First-principles data

crystal & symmetry & system & functional & remark & result \\
\hline
gas-phase reaction H2O + cyclo[NHSiH2NHSiH2] → NH2SiH2NHSiH2OH & - & second reactant: a molecular model of a silazane ring of two Si; surface modeled: silicon nitride & ωB97X-D3(BJ) & - & product H-O distance for the bond that was broken 3.53 Å; H–O Mayer bond order in the product (broken bond) 0.00; length of the newly formed H–N bond in the product 1.01 Å; Mayer bond order between the newly bonded H and N atoms in the product 0.95; length of the newly formed Si–O bond in the product 1.64 Å; Mayer bond order between the newly bonded Si and O atoms in the product 1.21 \\
180° domain wall of (110) orientation in Hf$_{0.5}$Zr$_{0.5}$O$_{2}$ in its polar orthorhombic Pca2_1 structure & - & with the tetragonal pattern kept and the polar layers in register, cations ordered in planes that alternate along b & LDA on r2SCAN+rVV10 geometries & not checked against measurements & σ$_{DW}$ 335.2 mJ/m²; barrier for the whole wall to move one step, with oxygen staying in its cation tetrahedron 70.4 mJ/m² \\
low quartz (SiO$_{2}$) & - & Pt interstitial & HSE06 & a lower state may be missing; this method missed its lab check on levels & zero-phonon line (ZPL) for electron capture at q = +1 4.23 eV; relaxation energy for electron capture in charge state +1 1.50 eV; mean phonon energy ħω for electron capture at q = +1 64 meV; classical electron capture barrier for charge state +1 1.25 eV; vertical emission energy for radiative electron capture by the +1 state 2.74 eV; emission FWHM at 300 K for electron capture in charge state +1 0.79 eV \\
elementary step Al(CH$_{3}$)$_{3}$Br* + * → Al(CH$_{3}$)$_{3}$* + Br* on Al$_{3}$Ti(110) with Al termination & - & - & harmonic transition-state theory on optB88-vdW//rev-vdW-DF2 & the same calculation in rev-vdW-DF2 missed its lab check on barriers; only an estimate, as no saddle converged & base-10 logarithm of the forward reaction rate constant in s⁻¹ at 200 °C 11.3; base-10 logarithm of the forward reaction rate constant in s⁻¹ at 300 °C 11.7; base-10 logarithm of the forward reaction rate constant in s⁻¹ at 400 °C 12.0; common logarithm of the rate constant of the back reaction in s⁻¹ per site, at 300 °C and unit coverages 11.3 \\
low-density amorphous structure of InGaZnO$_{4}$ at 4.75 grams per cubic centimetre & - & In atom (with a share of the trapped electrons; neighbours O at 2.12, 2.17 and 2.63 Å; nearest metal Zn at 2.73 Å; 2.98 Å from the defect) at interstitial H (charge -1; as a hydroxyl; nearest metals In at 2.5 Å, Zn at 2.5 Å, In at 2.8 Å, Ga at 2.9 Å and In at 3.0 Å) & HSE06 ΔSCF on r2SCAN geometries & not checked against measurements; a learned potential made the glass; metals trap two of the electrons, and in HSE06 such forms are almost never as stable as charge +1; without the cell's charged background, about 0.2 eV higher per unit of positive charge & In 3d core-level binding energy shift relative to the In average in the defect-free film -0.26 eV \\
clean Cu(111) & - & I atom (in ISi; bonded to Si) of reacted SiI4 (split into ISi (on Cu) and 3 × I (on Cu)), adsorption density 1.14 nm⁻² & r2SCAN ΔSCF on r2SCAN+rVV10 geometries & not checked against measurements; other products may be lower; a charge-transfer final state, so the main line may lie higher & I 3d5/2 binding energy shift relative to I bonded to Si in gas-phase SiI$_{4}$ (work function of the adsorbate-free surface added) -2.08 eV; final-state component ΔE$_{final}$ of the I 3d5/2 shift from I bonded to Si in SiI$_{4}$ gas, after addition of the work function of the surface without adsorbate -2.23 eV \\
(0001)-oriented wurtzite Al$_{0.67}$Sc$_{0.33}$N between shorted (111)-oriented aluminum electrodes & - & 8 cation planes thick, ordered alloy with zigzag chains of the rarer cation, fcc Al strained to fit the film, abrupt single-domain model, with 2/3 N added for each outermost cation at its top interface, polarized toward the top interface & r2SCAN+rVV10 & not checked against measurements; an electrode reconstructed & mid-film out-of-plane polarization as a fraction of the bulk value 101 % \\
amorphous In-Ga-Zn-O (In:Ga:Zn = 1:1:2) & - & O atom (bonded to 1 In and 3 Zn at 1.87 to 2.26 Å), quenched structure 1, no defects & HSE06 on r2SCAN geometries & such values missed their lab check; a learned potential made the glass & C_Q(¹⁷O) 1.62 MHz \\
diamond (C) & - & H–vacancy complex (H$_\text{i}$–Vac$_\text{C}$), charge 0, spin 3/2, about C3v symmetry, nucleus: C with 4 C at 1.49 to 1.55 Å, 1.49 Å from the atom with the most spin, mean of 3 alike & HSE06 & a state with opposed spins is lower; not HSE06's ground state & isotropic ¹³C hyperfine coupling constant -7.40 MHz; ¹³C anisotropic hyperfine parameter b (A∥ = a + 2b) 1.00 MHz; Voronoi spin population of the atom 0.005 electrons; s-projected spin magnetization within the atom's PAW sphere -0.003 electrons; site-projected net spin of p character (PAW sphere) -0.008 electrons \\
gas-phase dissociation SiCp⁺ → Si⁺ + Cp & - & - & ωB97M-V//ωB97X-D3(BJ) & not checked against measurements & fragmentation energy at 0 K 6.20 eV \\
pristine anatase TiO$_{2}$(101) & - & ordered monolayer of the alcohol C4H10O (R-OH → RO* + H*, R = butyl, H* on a surface anion), 5.17 molecules/nm², 2 per cell & rev-vdW-DF2 & not checked against measurements; protons moved, so the layer isn't quite the equation's product & ΔE$_{rxn}$ per molecule (vs uncoated surface + gas, negative if favourable) -1.15 eV; ΔE$_{rxn}$ per unit area (vs uncoated surface + gas, negative if exothermic) -6.0 eV/nm² \\
a Si dangling bond (backed by two Si and one O) with added F near the interface of HfO2/SiO2 on Si(001) (model 2) & - & 0.6 Å into the Si from interface 4, the lower (001) face of Si against SiO2 & HSE06 & one site in one model; the site was built around H, so may be tight; a lower structure may be missing; not checked against measurements & energy gain on capture of a free F atom (positive if bound) without change of the charge state 0 6.19 eV; energy required to remove F as a free atom with E$_{F}$ at the top of the Si valence band 5.99 eV; binding energy referenced to a single F atom in vacuum (Fermi level midway between the Si VBM and CBM, positive for exothermic binding) 6.19 eV; binding energy relative to an isolated F atom with the Fermi level at the Si conduction band minimum (positive = bound) 6.19 eV \\
La-doped tetragonal (P42/nmc) Hf$_{0.5}$Zr$_{0.5}$O$_{2}$ with La on 6.25% of cation sites and compensating vacancies on 1.56% of O sites & - & lattice-matched to the polar phase's (001) plane under -2% biaxial strain, own minimum-energy orientation, cation disorder from a single Hf$_{15}$Zr$_{15}$La$_{2}$O$_{63}$ SQS & r2SCAN+rVV10 & not checked against measurements & pseudocubic lattice parameter, shortest axis 4.965 Å; intermediate pseudo-cubic cell parameter 5.157 Å; pseudocubic long-axis length 5.176 Å \\
CuAl$_{2}$ & I4/mcm & Cl interstitial migration, at the highest saddle for diffusion along [001], Cl next to 2 Al, host Al displaced off the lattice sites & r2SCAN & rough, from a coarse k-mesh & relaxation volume 27.9 Å3 \\
OH/H-terminated Si(100)-(2×1) (one of each per dimer, all OH on the same side of the dimer row) & - & O atom (in a molecule with no bond to the surface; bonded to H and C; accepting an H bond from O, donating an H bond to O) of intact adsorbed EtOH, adsorption density 0.85 nm⁻² & r2SCAN on r2SCAN+rVV10 geometries & - & Bader effective charge of oxygen in the ground state -1.21 e; final-state Bader charge of O, including the core-hole charge -0.76 e; Bader electron gain ΔN of the adsorbate in response to core ionization (overestimates the transferred charge) 0.13 \\
bulk solid phase of Ga$_{2}$O$_{3}$ & C2/m & etch reaction 1/2 Ga2O3(s) + 3 Htfac(g) → Ga(tfac)3(g) + 1.5 H2O(g) (tfac = trifluoroacetylacetonate) & HSE06-D3(BJ)//r2SCAN+rVV10 & only r2SCAN+rVV10 has a lab check's verdict & energy change of the overall reaction per etched atom -0.04 eV \\
AlH$_{2}$(N(CH$_{3}$)$_{3}$)(ads) → AlH(N(CH$_{3}$)$_{3}$)(ads) + H(ads) on IrAl(110) (Al/Ir-terminated) & - & - & RPBE//rev-vdW-DF2 & a bond is so stretched that an adsorbate may be little more than its pieces & activation energy from the adsorbed reactant 0.20 eV \\
CH$_{2}$OH(ads) → CHOH(ads) + H(ads) on CoSi(100) with mixed Co/Si termination & - & - & harmonic transition-state theory on rev-vdW-DF2 & this method missed its lab check on barriers & base-10 logarithm of the forward reaction rate constant in s⁻¹ at 200 °C 9.6; base-10 logarithm of the forward reaction rate constant in s⁻¹ at 300 °C 10.3; base-10 logarithm of the forward reaction rate constant in s⁻¹ at 400 °C 10.7; common logarithm of the rate constant of the back reaction in s⁻¹ per site, at 300 °C and unit coverages 11.2 \\
the gas-phase dissociation In(SiMe3)Cl2 → InCl2 + SiMe3 & - & - & r2SCAN-D4//ωB97X-D3(BJ) & not checked against measurements & BDE at 0 K 2.64 eV \\
reaction Mo((CH3)3CN)2(N(CH3)2)2* → Mo((CH3)3CN)2(N(CH3)2)* + N(CH3)2* on Mo(110) precovered with 1.1 (CH3)3CN per nm² & - & lateral cell area: 1.75 nm² & r2SCAN+rVV10//rev-vdW-DF2 & the same calculation in rev-vdW-DF2 missed its lab check on clean surfaces' barriers; the barrier may be far too high, as the top wasn't joined to the reactant; no saddle, as the path falls straight to the products & maximum energy along the proposed reaction path, relative to the gas-phase reactant -4.41 eV \\
Br2 adsorbed on β-Si3N4(0001) with 6.0 NH2 and 6.0 NH per nm² & - & coverage 0.67 per nm², intact & RPBE-D3//r2SCAN+rVV10 & not checked against measurements & adsorption energy (negative if bound) -0.88 eV \\
Co(0001) with adsorbed ZnCl$_{2}$ & - & - & RPBE//rev-vdW-DF2 & the same calculation in rev-vdW-DF2 missed its lab check on binding energies; some starts fell apart, so it may be short-lived & harmonic ΔG$_{ads}$ at 200 °C, 10 Pa 0.60 eV; harmonic ΔG$_{ads}$ at 300 °C, 10 Pa 0.82 eV; harmonic ΔG$_{ads}$ at 400 °C, 10 Pa 1.04 eV \\
the reaction CH2N* → HCN* + H* on Si-terminated C49-TiSi2(021) (axes a < c < b) & - & - & optB88-vdW//rev-vdW-DF2 & the same calculation in rev-vdW-DF2 missed its lab check & activation energy from the adsorbed reactant 0.86 eV \\
ScOF⁺ → ScF⁺ + O (gas phase) & - & - & ωB97M-V//ωB97X-D3(BJ) & not checked against measurements; unsure, as CCSD(T) disagrees & fragmentation energy at 0 K 3.76 eV \\